Simulation summary

Task: estimate the HSE result for a pair made of a substitutional magnesium impurity at the aluminum site and a substitutional hafnium impurity at the aluminum site in θ-Al2O3 (charge +1, spin 1/2, on the Al site with 6 O at a mean 1.93 Å and the Al site with 6 O at a mean 1.93 Å, about C1 symmetry, nucleus: Al with 6 O at 1.87 to 1.96 Å, 1.96 Å from the atom with the most spin) (remark: HSE06, which gave the structure, may spread the hole too far; the isotropic part lacks core polarization).
Answer: isotropic ²⁷Al hyperfine coupling a -15.7 MHz and axial ²⁷Al hyperfine coupling b (A∥ = a + 2b) 1.05 MHz

Task: estimate the DD-PBE0 on HSE06 geometries result for a pair made of a substitutional scandium impurity at the aluminum site and a substitutional calcium impurity at the aluminum site in AlN (charge +1, spin 1, about Cs symmetry, nucleus: Al with 4 N at 1.86 to 1.90 Å, 1.9 Å from the atom with the most spin, mean of 2 alike) (remark: the isotropic part lacks core polarization).
Answer: isotropic ²⁷Al hyperfine coupling a -12.5 MHz and axial ²⁷Al hyperfine coupling b (A∥ = a + 2b) 0.46 MHz